monoclinic Ti₅N₂ (space group C2/c, No. 15) by r2SCAN → Im ε_inter at ħω = 0.5 eV 64, Im ε_inter at ħω = 0.75 eV 52, Im ε_inter at ħω = 1 eV 39, Im ε_inter at ħω = 1.25 eV 30, Im ε_inter at ħω = 1.5 eV 22, Im ε_inter at ħω = 2 eV 18
tetragonal Sr₂Ag₃Zn₄Al (space group P-4m2, No. 115) by r2SCAN → C11 82.8 GPa, C12 33.5 GPa, C13 54.3 GPa, C33 79.2 GPa, C44 19.3 GPa, C66 11.1 GPa
tetragonal Ba₂Au₃In₄Ge (space group P-4m2, No. 115) by r2SCAN → free-carrier plasma frequency 3.71 eV, rms band velocity at the Fermi level 4.95 ×10⁵ m/s, λ × ρ_0 19.0 ×10⁻¹⁶ Ω m², minimum plasma frequency 2.12 eV, ω_p,max 4.28 eV, product of bulk resistivity and mean free path (ρ_0λ) along the optimal axis 14.6 ×10⁻¹⁶ Ω m²
monoclinic OsAsTe (space group P2₁/c, No. 14) by r2SCAN → n(Te 5s) per atom summed over filled states 1.8, DOS-weighted average of E − E_VBM over occupied Te 5s states -11.75 eV, n(Te 5p) per atom summed over filled states 4.0, DOS-weighted average of E − E_VBM over occupied Te 5p states -3.66 eV
monoclinic C₁₂H₂₄CaCl₂N₆O₇ (space group C2, No. 5) by r2SCAN + spin-orbit coupling → r²SCAN bandgap including SOC 4.94 eV
Rb2TiSi6O15 (space group Cc) by r2SCAN → ΔE(VB1–VB2) 0.00 eV
monoclinic Rb₃PbCe₂S₆ (space group C2/m, No. 12) by r2SCAN+rVV10 → average Bader volume per Rb atom 28.0 Å3, average Bader volume per Pb atom 25.4 Å3, average Bader volume per Ce atom 19.6 Å3, average Bader volume per S atom 33.4 Å3
tetragonal Ba₂ZnGe₂O₇ (space group P-42₁m, No. 113) by r2SCAN → in-plane (ab) electron effective mass 0.38 mₑ, electron effective mass along [001] 0.44 mₑ
monoclinic Ag₆ZnAl₅ (space group C2/m, No. 12) by r2SCAN → free-carrier plasma frequency 6.43 eV, rms band velocity at the Fermi level 10.9 ×10⁵ m/s, λ × ρ_0 13.8 ×10⁻¹⁶ Ω m², minimum plasma frequency 6.12 eV, ω_p,max 7.00 eV, product of bulk resistivity and mean free path (ρ_0λ) along the optimal axis 12.0 ×10⁻¹⁶ Ω m²
Cu3AsO4 (space group P-43m) by HSE06 → computed VBM–CBM gap 0.37 eV
Tl2CrCl5 (space group P4/mmm) by r2SCAN+U+rVV10 shifted to the HSE06 gap → long-wavelength refractive index 1.98, electronic dielectric constant 3.94, 589 nm refractive index 2.05, birefringence in the long-wavelength limit 0.029, birefringence at 589 nm 0.037, direct-transition absorption onset at α = 1 × 10⁴ cm⁻¹ 3.28 eV
Zn2GeS4 (space group I-42m) by r2SCAN → electron effective mass 0.43 mₑ
monoclinic Fe₂Pt₈Al (space group C2/m, No. 12) by r2SCAN → magnetic polarization J 0.61 T, spin polarization P at the Fermi energy -28 %
triclinic Rb₂PuHCl₆ (space group P-1, No. 2) by r2SCAN+rVV10 → computed VBM–CBM gap 1.09 eV
ErBe13 (space group Fm-3c) by r2SCAN → Fermi-level density of states 0.17 per eV per atom
orthorhombic ScPtAg (space group Cmcm, No. 63) by r2SCAN → C44 23.3 GPa, C55 65.4 GPa, C66 64.2 GPa